Calculated properties

| Formula | Symmetry | System | Method | MLIP adsorption energy of H (MLIP-relaxed structure, no DFT relaxation) [eV] | CH₃ adsorption energy from a machine learning potential (structure relaxed with that potential, not DFT) [eV] | H adsorption energy minus CH₃ adsorption energy from a machine-learned potential (geometry optimised with that potential, not DFT) [eV] |
|---|---|---|---|---|---|---|
| Ni₂Cu₅Zn₄ | #71 | (0111) surface | learned potential, on a structure that it relaxed and DFT didn't | -0.49 | 0.74 | -1.23 |
| Ru2Ga2Al | I4/mmm | (110) surface | learned potential, on a structure that it relaxed and DFT didn't | -0.62 | 0.29 | -0.91 |
| Mg2Cu3Ga | R-3m | (10-11) surface | learned potential, on a structure that it relaxed and DFT didn't | -0.29 | 0.71 | -1.00 |